Relaxed structures from a DFT study of the reaction CO2* → CO* + O* on Si-terminated tetragonal MoSi2(112) precovered with 9.7 CO per nm²

They can include metastable forms and reference structures, such as a clean host or a free molecule. Learned potentials proposed many of the starting structures, and made any amorphous part.

A slab (C12Mo24O12Si60), relaxed in rev-vdW-DF2 with the first 48 atoms held:
108
Lattice="12.8556 0 0 -3.222 9.6417 0 0 0 25" pbc="T T F"
Si 3.178 3.18 6
Si 9.606 3.18 6
Si -0.039 6.394 6
Si 6.389 6.394 6
Si 3.172 9.608 6
Si 9.6 9.608 6
Si 5.609 2.397 6.673
Si 12.036 2.397 6.673
Si 2.392 5.611 6.673
Si 8.82 5.611 6.673
Si -0.825 8.825 6.673
Si 5.603 8.825 6.673
Mo 1.581 1.583 7.321
Mo 8.009 1.583 7.321
Mo 4.793 4.797 7.321
Mo 11.22 4.797 7.321
Mo 1.576 8.011 7.321
Mo 8.004 8.011 7.321
Si 3.982 0.769 7.968
Si 10.41 0.769 7.968
Si 0.765 3.983 7.968
Si 7.193 3.983 7.968
Si 3.977 7.197 7.968
Si 10.404 7.197 7.968
Si 3.196 3.199 8.641
Si 9.624 3.199 8.641
Si -0.02 6.413 8.641
Si 6.407 6.413 8.641
Si 3.191 9.627 8.641
Si 9.619 9.627 8.641
Mo 5.597 2.385 9.289
Mo 12.024 2.385 9.289
Mo 2.38 5.599 9.289
Mo 8.808 5.599 9.289
Mo -0.836 8.813 9.289
Mo 5.591 8.813 9.289
Si 1.57 1.571 9.937
Si 7.997 1.571 9.937
Si 4.781 4.785 9.937
Si 11.209 4.785 9.937
Si 1.564 7.999 9.937
Si 7.992 7.999 9.937
Si 4 0.787 10.609
Si 10.428 0.787 10.609
Si 0.784 4.001 10.609
Si 7.212 4.001 10.609
Si 3.995 7.215 10.609
Si 10.423 7.215 10.609
Mo 9.58 9.637 11.238
Mo 3.231 3.168 11.332
Mo 9.621 3.185 11.335
Mo -0.019 6.417 11.285
Mo 6.367 6.424 11.286
Mo 3.209 9.599 11.274
Si 5.67 2.316 11.829
Si 12.052 2.366 11.884
Si 2.41 5.489 11.885
Si 8.759 5.619 11.854
Si -0.912 8.799 12.041
Si 5.579 8.821 11.977
Si 4.749 4.951 12.533
Si 7.993 8.068 12.519
Si 1.509 8.155 12.484
Si 1.574 1.577 12.735
Si 8.028 1.65 12.68
Si -1.581 4.94 12.662
Mo 0.733 3.965 13.131
Mo 4.085 0.772 13.226
Mo 10.275 7.23 13.169
Mo 7.124 4.034 13.271
Mo 3.959 7.265 13.266
Mo 10.416 0.894 13.449
Si 6.401 0.047 13.804
Si 4.707 3.06 13.91
Si 9.817 3.406 13.88
Si 1.2 6.301 13.853
Si 6.302 6.246 14.149
C 2.148 0.914 14.441
Si 8.897 5.556 14.44
Si -0.573 2.357 14.48
C -1.13 4.179 14.525
Si 5.669 8.752 14.577
Si 8.786 8.864 14.71
Si -0.911 6.723 14.927
C 4.367 0.186 15.123
C 7.057 3.293 15.121
Si 2.033 3.473 15.128
Si -1.766 8.911 15.05
C 3.559 6.941 15.215
C 9.975 1.331 15.35
C 6.764 7.524 15.374
C 7.534 0.035 15.542
O 2.209 1.834 15.537
C 3.897 3.909 15.536
O -1.136 5.101 15.574
O 7.971 7.929 15.913
C -0.109 1.388 16.14
O 7.068 2.947 16.231
O 1.221 9.539 16.247
C 8.961 5.317 16.278
O 3.306 6.868 16.347
O 9.808 1.562 16.483
O 4.51 4.367 16.455
O 7.152 0.204 16.651
C 1.384 4.131 16.882
O -0.257 1.43 17.294
O 9.048 5.225 17.418
O 1.489 4.805 17.797
